{"compound": "Li2AcAlO4", "space_group": "I-42m", "method": "DFT (r2SCAN)", "O 2p orbital occupancy per atom": 5.1, "barycentre of the filled part of the O 2p band referenced to the valence band edge Ev [eV]": -1.59}